Computed values

With r²SCAN, we obtain for Al2GaInO6 [Cm, monoclinic] (remark: without LO-TO splitting) an ω_max(Γ) of 843 cm⁻¹.

Calculations on Ge2Se2TiZr [P4mm, tetragonal] with GGA-PBEsol (remark: without LO-TO splitting) yield an ω_max(Γ) of 291 cm⁻¹.

Calculations on ordered Ta0.5Nb0.5Co [P2_1/m, monoclinic] with MACE-MPA-0 (machine-learned potential) (remark: without LO-TO splitting) yield an ω_max(Γ) of 213 cm⁻¹.

With MACE-MPA-0 (machine-learned potential), we obtain for HgSnBi [I4mm] (remark: without LO-TO splitting) an ω_max(Γ) of 68 cm⁻¹.

With N12, we obtain for AsErNi [F-43m, cubic] (remark: without LO-TO splitting) an ω_max(Γ) of 176 cm⁻¹.

With GGA-PBEsol, we obtain for ordered Rb0.5Na2.5As [P3m1, trigonal] (remark: without LO-TO splitting) an ω_max(Γ) of 216 cm⁻¹.

Calculations on double perovskite Br6Cs2NaY (+0.8% biaxial strain in the (001) plane) with GGA-PBEsol (remark: without LO-TO splitting) yield an ω_max(Γ) of 203 cm⁻¹.

Calculations on LiZrPtGa [F-43m] with GGA-PBEsol (remark: without LO-TO splitting) yield an ω_max(Γ) of 390 cm⁻¹.

Calculations on InLaS3 [Cmc2_1, orthorhombic] with PET-OMAD-S+D3(BJ) (machine-learned potential) (remark: without LO-TO splitting) yield an ω_max(Γ) of 327 cm⁻¹.

Calculations on KSrAs [P4/nmm] with GGA-PBEsol (remark: without LO-TO splitting) yield an ω_max(Γ) of 159 cm⁻¹.

With SevenNet-0 (machine-learned potential), we obtain for Pb2ZnSnS4 [Pmm2] (remark: without LO-TO splitting) an ω_max(Γ) of 238 cm⁻¹.

Calculations on Y3Ag2Al7 [R-3m] with PET-MAD-S 1.6 (machine-learned potential) (remark: without LO-TO splitting) yield an ω_max(Γ) of 368 cm⁻¹.